Compound	Space group	Theory	Calculated band-gap energy [eV]
monoclinic CsGaSe₂	C2/c	DFT-HSE06	3.53
cubic MoRuNiAl	F-43m	DFT-r2SCAN	0.00